| crystal | space group | functional | remark | energy of mixing from BaSrHf2O6 and BaSrZr2O6 in the P4/mmm structure [meV/atom] |
|---|---|---|---|---|
| ordered Ba0.5Sr0.5Hf0.5Zr0.5O3 | Pmmm | optB88-vdW | doubtful: the cell and its end members may not have kept one structure | 0.241 |
| ordered Ba0.5Sr0.5Hf0.25Zr0.75O3 | P4mm | PBEsol | doubtful: the cell and its end members may not have kept one structure | 0.079 |